Calculated properties

| formula | symmetry | system | method | remark | result |
|---|---|---|---|---|---|
| tetragonal SrTiO3 | I4/mcm | Mg on Ti's site next to Nb on Ti's site, charge -1, atom: Mg with 6 O at 2.01 to 2.03 Å, part of the defect | r²SCAN ΔSCF | such values missed their lab check, which had only other elements; the frozen core may make Mg's shifts 10 to 20% too large | core-level Mg 2p binding-energy shift (relative to Mg on Ti's site at charge -2) -0.01 eV; initial-state part of the Mg 2p shift (relative to Mg on Ti's site at charge -2) -0.02 eV; final-state (screening) part of the Mg 2p shift (relative to Mg on Ti's site at charge -2) 0.01 eV |
| zinc-blende GaAs | F-43m | Mg on Ga's site next to O on As's site, charge -2, atom: Mg with 1 O at 1.99 Å, 3 As at 2.69 to 2.74 Å and 1 Ga at 2.87 Å, part of the defect | r²SCAN ΔSCF | such values missed their lab check, which had only other elements; one k-point can split like atoms by about 0.3 eV; the frozen core may make Mg's shifts 10 to 20% too large | core-level Mg 2p binding-energy shift (relative to Mg on Ga's site at charge -1) 0.39 eV; initial-state part of the Mg 2p shift (relative to Mg on Ga's site at charge -1) 0.26 eV; final-state (screening) part of the Mg 2p shift (relative to Mg on Ga's site at charge -1) 0.13 eV |
| MgO | - | (V_{O}–H_{i}) defect complex, charge +1, atom: Mg with 5 O at 2.02 to 2.08 Å, 2.2 Å from the defect | HSE06 ΔSCF on r²SCAN geometries | such values missed their lab check, which had only other elements; the H fills the vacancy; the frozen core may make Mg's shifts 10 to 20% too large | core-level Mg 2p binding-energy shift (relative to the perfect crystal) 0.59 eV |